Calculated properties

Q: What does AMSET (on r²SCAN's bands) give for PtAsP [P213] (light: sun, lifetime: 1, gap: HSE06, bands: semilocal)?
A: The μn in the cell is 1934.1 cm² V⁻¹ s⁻¹ and the μh in the photovoltaic cell is 1484.0 cm² V⁻¹ s⁻¹.